formula & space group & system & expt. & theory & result \\
\hline
calcium hexafluorosilicate & P$\bar{1}$, no. 2 & - & CaSiF6 (phase not stated): density 2.66 g/cm³ (291 K) & r2SCAN & crystal density 3.34 g/cm^3; cohesive energy (E$_{coh}$) 5.25 eV/atom \\
Hf8 N1 & P$\bar{3}$m1, no. 164 & (20$\bar{2}$1) face & - & r2SCAN & workfunction 3.96 eV \\
zinc hydroxyfluoride & Cmc2$_1$, no. 36 & - & - & r2SCAN & crystal density 4.24 g/cm^3; energy relative to the most stable decomposition products 39 meV per atom; cohesive energy (E$_{coh}$) 3.66 eV/atom \\
S24 Sb1 Sc23 Te12 & Pmm2, no. 25 & - & - & HSEsol & net magnetic moment μ 0.00 μ_B/atom \\